Simulation summary

PBE0-D3(BJ)//ωB97X-D3(BJ) run on gas-phase dissociative ionization e⁻ + ZrCl(OEt) → ZrCl⁺ + OEt + 2 e⁻ (remark: not checked against measurements; a ground state's spin is unsure; a structure keeps a stray imaginary mode) finished: thermochemical threshold E_th(0 K) = 11.63 eV